Simulation summary

Q: What does r2SCAN meta-GGA give for Cs2 Ni2 O7 Si2 (space group P-31m, No. 162)?
A: The magnetization M is 0.00 μ_B/atom.

Q: What does r2SCAN meta-GGA give for Al3 La2 Lu1 S9 (space group Cmmm, No. 65) (at 6 GPa)?
A: The mean atomic volume is 18.9 A^3/atom.

Q: What does DFT-LDA give for copper cobaltite spinel (remark: doubtful)?
A: The density of states within about 0.4 eV of the Fermi energy is 0.688 states/eV per atom.

Measurements on unstrained In2O3 (Ia-3) find a band gap of 2.6 eV.
Q: What does PBE0@PBE give for corundum-type indium(III) oxide (-1.5% uniaxial strain along [0001])?
A: The theoretical direct gap Eg,dir is 3.450 eV.

Task: estimate the PET-OMat-S (machine-learned potential) result for NbW2TaSi5 (space group Cm) (remark: without LO-TO splitting).
Answer: ω_max(Γ) 443 cm-1

Q: What does MACE-MPA-0 (machine-learned potential) give for Ru2 Ta1 Ti1 (space group Fm-3m, No. 225)?
A: The lowest ω_opt(Γ) (< 0 if imaginary) is 145.2 cm-1.

Task: estimate the DFT (PBE) result for Ge1 Pb1 (space group R3m, No. 160).
Answer: mean atomic volume 34.1 A^3/atom

Q: What does DFT (PBE) give for Ca1 Ge1 S2 (space group R-3m, No. 166)?
A: The mean atomic volume is 22.1 A^3/atom.

Q: What does PET-MAD-S 1.6 (machine-learned potential) give for Ge1 O8 Zr3 (space group I-42m, No. 121) (-1% uniaxial strain along [110])?
A: The strain energy is 0.987 meV atom⁻¹ and the uniaxial normal stress (compression negative) is -2.958 GPa.

Q: What does PET-OMat-S (machine-learned potential) give for Al6 Hg1 Zn1 (space group P4/mmm, No. 123) (+1.2% biaxial strain in the (110) plane)?
A: The strain energy is 0.770 meV atom⁻¹ and the mean biaxial stress (tension positive) is 0.545 GPa.

Q: What does rev-vdW-DF2 give for C1 Si1 Sn1 Ti1 (space group Pmm2, No. 25)?
A: The E_form is 0.41 eV/atom.

Task: estimate the revPBE result for CaF2-type cobalt disilicide (+1% biaxial strain in the (001) plane, other dimensions held).
Answer: density of states within about 0.2 eV of the Fermi energy 0.363 states/eV per atom, avg. Fermi velocity vF 7.196 10⁵ m/s, strain energy 2.952 meV atom⁻¹ and mean biaxial stress (tension positive) 3.580 GPa

Task: estimate the DFT (PBEsol) result for Ni3 Rb2 S4 (space group Fmmm, No. 69) (-2.25% uniaxial strain along [010]).
Answer: average Poisson strain 0.840 %

Q: What does DFT (PBE) give for Pb4 S4 Se1 Sn1 (space group R3m, No. 160) (-2.4% biaxial strain in the (11-20) plane, other dimensions held)?
A: The strain energy is 12.93 meV atom⁻¹ and the mean biaxial stress (tension positive) is -3.281 GPa.

Q: What does DFT (PBE) give for B2 Fe4 P1 Ru1 (space group I4/mcm, No. 140)?
A: The magnetization M is 0.91 μ_B/atom.

Task: estimate the r2SCAN meta-GGA result for PtPd3Si4 (space group R3).
Answer: density of states within about 0.2 eV of the Fermi energy 0.320 states/eV per atom

Measurements on ZnO (P63mc) find a band gap of 3.2 eV (wurtzite).
Q: What does HSE06@PBE give for wurtzite zinc oxide?
A: The theoretical electronic band gap is 2.45 eV.

Q: What does PW91 give for C4 Hf3 N1 Sc2 (space group R3m, No. 160) (remark: doubtful: it includes the strain energy of another functional's geometry)?
A: The E_form is -1.03 eV/atom.

Q: What does vdW-DF-C09 give for Cd1 N2 (space group Pna21, No. 33)?
A: The theoretical electronic band gap is 0.99 eV.

Q: What does r2SCAN meta-GGA give for Hf1 O6 V2 (space group C222, No. 21)?
A: The density of states within about 0.2 eV of the Fermi energy is 0.180 states/eV per atom, the spin polarisation near the Fermi level is 100 % and the max. atomic spin moment ms is 0.998 μ_B.

Task: estimate the MACE-MPA-0 (machine-learned potential) result for B6 Pt1 Rh5 (space group R32, No. 155).
Answer: mean atomic volume 10.3 A^3/atom

Task: estimate the r2SCAN meta-GGA result for lautite (CuAsS) (+1% biaxial strain in the (001) plane).
Answer: density of states within about 0.4 eV of the Fermi energy 0.079 states/eV per atom, strain energy 1.079 meV atom⁻¹ and mean biaxial stress (tension positive) 0.970 GPa

Task: estimate the DFT (PBEsol) result for HfZrO4 (HZO) (space group I41/a, No. 88).
Answer: E − E(P21) 34.60 meV atom⁻¹

Task: estimate the r2SCAN meta-GGA result for bcc aluminum.
Answer: density of states within about 0.2 eV of the Fermi energy 0.384 states/eV per atom and avg. Fermi velocity vF 16.79 10⁵ m/s